step MoO₂Br₂* + H* → MoO₂Br* + HBr* on Mo(321) with a preadsorbed H coverage of 10.8 nm⁻², 1.11 nm² surface supercell
functional: harmonic transition-state theory on r²SCAN+rVV10//rev-vdW-DF2
remark: the same calculation in rev-vdW-DF2 missed its lab check on clean surfaces' barriers; it may split as it lands; a ligand has nearly left the adsorbed molecule; the layer rearranges into a higher form than its reference, and a lower one may exist; close to its periodic image, so may depend on the cell's size; the path's real top is probably higher; only an estimate, as no saddle converged; may be too fast, as any rise to the separated fragments isn't counted
log10 of the forward rate constant in s⁻¹ at 200 °C, per site at unit coverages: -8.4
log10 of the forward rate constant in s⁻¹ at 300 °C, per site at unit coverages: -4.3
log10 of the forward rate constant in s⁻¹ at 400 °C, per site at unit coverages: -1.4

the reaction N2H4* → 2 NH2* on Ru(10-15) precovered with 5.9 C2H5 per nm², 1.35 nm² cell
functional: harmonic transition-state theory on optB88-vdW//rev-vdW-DF2
remark: the same calculation in rev-vdW-DF2 missed its lab check on clean surfaces' barriers; the layer has a lower arrangement that the search missed; the layer rearranges into a higher form than its reference, and a lower one may exist; the search may have missed a lower arrangement of the layer
decadic logarithm of the forward rate coefficient in s⁻¹ at 200 °C: 8.3
decadic logarithm of the forward rate coefficient in s⁻¹ at 300 °C: 9.1
decadic logarithm of the forward rate coefficient in s⁻¹ at 400 °C: 9.6
log10 of the reverse rate constant in s⁻¹ at 300 °C, per site at unit coverages: -9.5

reaction RhCp(CO)* → Rh(CO)* + (Cp)* on Rh(100)
functional: harmonic transition-state theory on rev-vdW-DF2
remark: this method missed its lab check on barriers; a ligand is bound by another atom than usual; an adsorbate's ring lies on the surface, and has nearly left its metal
decadic logarithm of the forward rate coefficient in s⁻¹ at 200 °C: 7.0
decadic logarithm of the forward rate coefficient in s⁻¹ at 300 °C: 8.1
decadic logarithm of the forward rate coefficient in s⁻¹ at 400 °C: 8.9

the reaction Ru(C6H6)(chd)* → Ru(C6H6)* + chd* on Al-terminated RuAl(100) precovered with 6.2 CH3 per nm², 1.61 nm² cell, chd: 1,3-cyclohexadiene
functional: harmonic transition-state theory on optB88-vdW//rev-vdW-DF2
remark: the same calculation in rev-vdW-DF2 missed its lab check on clean surfaces' barriers; the path may rise further; only an estimate, as no saddle converged; may be too fast, as any rise to the separated fragments isn't counted; further bonds break past the saddle
decadic logarithm of the forward rate coefficient in s⁻¹ at 200 °C: -36.2
decadic logarithm of the forward rate coefficient in s⁻¹ at 300 °C: -27.8
decadic logarithm of the forward rate coefficient in s⁻¹ at 400 °C: -21.9
log10 of the reactive sticking coefficient at 300 °C, neglecting site blocking by the layer: -37.2

reaction Ir(CH2CHCHCH2)(Cp)* + O* → Ir(CH2CHCHCH2)* + cyclo[CH(O)CHCHCHCH]* on Ir(111) precovered with 7.4 O per nm², 1.61 nm² surface supercell
functional: harmonic transition-state theory on r²SCAN+rVV10//rev-vdW-DF2
remark: the same calculation in rev-vdW-DF2 missed its lab check on clean surfaces' barriers; the barrier may be too high, as the path starts above the reactants' lowest state; the path may rise further; only an estimate, as no saddle converged; may be too fast, as any rise to the separated fragments isn't counted
log10 of the forward rate constant in s⁻¹ at 200 °C, per site at unit coverages: -14.0
log10 of the forward rate constant in s⁻¹ at 300 °C, per site at unit coverages: -9.4
log10 of the forward rate constant in s⁻¹ at 400 °C, per site at unit coverages: -6.1

bond-breaking step SiH₃SiH₂SiH₂* → SiH₂SiH₂* + SiH₃* on the Mo/Si-terminated (110) slab of tetragonal MoSi₂
functional: harmonic transition-state theory on RPBE//rev-vdW-DF2
remark: a bond is so stretched that an adsorbate may be little more than its pieces
decadic logarithm of the forward rate coefficient in s⁻¹ at 200 °C: 8.4
decadic logarithm of the forward rate coefficient in s⁻¹ at 300 °C: 9.2
decadic logarithm of the forward rate coefficient in s⁻¹ at 400 °C: 9.7

reaction PtO(MeCp)* → Pt(MeCp)* + O* on Pt(111)
functional: harmonic transition-state theory on r²SCAN+rVV10//rev-vdW-DF2
remark: the same calculation in rev-vdW-DF2 missed its lab check on barriers; an adsorbate's ring lies on the surface, and has nearly left its metal
decadic logarithm of the forward rate coefficient in s⁻¹ at 200 °C: 10.5
decadic logarithm of the forward rate coefficient in s⁻¹ at 300 °C: 11.1
decadic logarithm of the forward rate coefficient in s⁻¹ at 400 °C: 11.4

surface step Ni(CH₂CHCH₂)₂(ads) → Ni(CH₂CHCH₂)(ads) + CH₂CHCH₂(ads) on Al/Ni-terminated NiAl(110) with a preadsorbed C₂H₅ coverage of 5.3 nm⁻², 0.94 nm² surface supercell
functional: harmonic transition-state theory on optB88-vdW//rev-vdW-DF2
remark: the same calculation in rev-vdW-DF2 missed its lab check on clean surfaces' barriers; the layer has a lower arrangement that the search missed; the layer rearranges into a higher form than its reference, and a lower one may exist; may be too fast, as any rise to the separated fragments isn't counted
decadic logarithm of the forward rate coefficient in s⁻¹ at 200 °C: -5.8
decadic logarithm of the forward rate coefficient in s⁻¹ at 300 °C: -2.7
decadic logarithm of the forward rate coefficient in s⁻¹ at 400 °C: -0.5
log10 of the reactive sticking coefficient at 300 °C, neglecting site blocking by the layer: -14.6